Relaxed structures from a DFT study of these cases:
- bulk wurtzite ZnO; stress-free
- bulk NiAs-type MoN; stress-free
- a shorted capacitor of wurtzite ZnO (0001) between Mo-ended MoN(0001) electrodes; 8 cation planes thick, NiAs-type MoN strained to fit the film, single domain

They can include metastable forms, forms that only their symmetry keeps from distorting, and reference structures, such as a clean host or a free molecule. Many lattices were held, and may come from another functional. Learned potentials proposed many of the starting structures, and made any amorphous part.

A periodic stack of film and electrode (20 Mo, 16 N, 24 O and 24 Zn atoms), relaxed in r2SCAN+rVV10 with its third lattice vector free:
84
Lattice="0 5.5898 0 -4.8409 2.7949 0 -1.3486 -0.2691 35.1886" pbc="T T T"
Zn -4.701 8.143 0.178
O -1.817 2.883 1.802
O -3.462 5.621 1.887
O -0.259 5.671 2.007
Zn -1.885 1.044 2.546
Zn -3.411 3.787 2.567
Zn -0.235 3.751 2.58
O -1.85 1.011 4.51
O -3.441 3.789 4.524
O -0.228 3.784 4.532
Zn -0.231 0.073 5.141
Zn -1.838 2.859 5.191
Zn -3.448 5.654 5.167
O -5.069 2.863 7.12
O -3.452 5.655 7.132
O -1.839 2.86 7.155
Zn -1.841 0.99 7.769
Zn -3.46 3.795 7.765
Zn -5.06 6.593 7.764
O -1.841 0.991 9.746
O -3.45 3.805 9.743
O -5.049 6.586 9.742
Zn -5.059 2.861 10.349
Zn -1.832 2.863 10.332
Zn -3.447 5.657 10.399
O -5.06 2.863 12.334
O -1.833 2.865 12.316
O -3.446 5.66 12.402
Zn -1.803 1.025 12.949
Zn -3.442 3.761 12.949
Zn -5.094 6.603 12.951
O -1.818 1.026 14.956
O -3.434 3.777 14.955
O -5.082 6.595 14.958
Zn -3.443 5.661 15.22
Zn -5.059 2.868 15.617
Zn -1.832 2.869 15.68
O -5.063 2.875 17.538
O -1.836 2.875 17.612
Zn -1.014 1.46 18.738
Zn -3.475 2.887 18.736
Zn -1.014 4.296 18.74
O -3.459 5.682 19.44
Mo -2.695 1.402 20.963
Mo -5.066 2.89 20.994
Mo -2.7 4.361 20.957
Mo -4.969 5.672 20.969
N -1.831 2.886 22.268
N -4.251 4.286 22.426
N -1.857 5.675 22.37
N -4.244 7.073 22.39
Mo -2.588 1.527 23.832
Mo -5.138 2.834 23.85
Mo -2.565 4.246 23.824
Mo -5.133 5.726 23.83
N -3.471 2.887 25.201
N -3.444 5.677 25.204
N -1.033 1.493 25.274
N -1.035 4.275 25.356
Mo -2.703 1.518 26.701
Mo -4.994 2.943 26.705
Mo -2.74 4.251 26.696
Mo -4.988 5.62 26.696
N -1.841 5.67 28.05
N -1.837 2.888 28.108
N -4.259 4.283 28.249
N -4.259 7.081 28.152
Mo -2.586 1.44 29.566
Mo -5.156 2.828 29.57
Mo -2.556 4.323 29.575
Mo -5.131 5.748 29.56
N -3.467 2.877 30.945
N -5.848 4.285 31.014
N -3.436 5.691 31.041
N -5.889 7.082 31.153
Mo -2.593 1.58 32.414
Mo -5.04 2.968 32.422
Mo -5.02 5.62 32.398
Mo -2.787 4.195 32.48
O -1.9 5.653 33.707
O -1.844 2.903 33.956
O -4.247 4.203 34.047
Zn -3.535 2.412 35.026
Zn -4.764 5.773 35.153
